Simulation summary

We ran r2SCAN on HSE06 geometries on an yttrium-for-hafnium substitution in ferroelectric orthorhombic HfO2 (charge 0, spin 1/2, about C1 symmetry, nucleus: Hf with 7 O at 2.03 to 2.25 Å, 2.25 Å from the atom with the most spin) (remark: a lower, rearranged state exists; the defect's images may have set the spin's place; the electron may be partly the host's own) and found that its local spin population from Voronoi analysis is -0.005 electrons.
When a vanadium-for-silicon substitution next to a phosphorus-for-silicon substitution in 4H-CSi in P6_3mc, No. 186 (4H polytype, charge 0, spin 1, on the quasi-cubic site of Si and the quasi-cubic site of Si, about C1 symmetry, nucleus: V with 4 C at 2.01 to 2.06 Å, part of the defect and with the most spin) is calculated with r2SCAN on HSE06 geometries, the local spin population from Voronoi analysis is 1.809 electrons.
When a silicon-for-hafnium substitution next to an aluminum-for-zirconium substitution in HfO4Zr in Pc, No. 7 (polar orthorhombic phase, Hf and Zr in alternate (001) planes, charge 0, spin 1/2, about C1 symmetry, nucleus: Hf with 7 O at 2.09 to 2.25 Å, 3.66 Å from the atom with the most spin) is calculated with DD-PBE0 on HSE06 geometries (remark: a lower, rearranged state exists), the local spin population from Voronoi analysis is -0.001 electrons.
We ran PBEsol on HSE06 geometries on a nickel-for-zirconium substitution in baddeleyite (O2Zr) (charge -1, spin 1/2, about C1 symmetry, nucleus: Ni with 6 O at 1.86 to 2.19 Å, part of the defect and with the most spin) and found that its local spin population from Voronoi analysis is 0.770 electrons.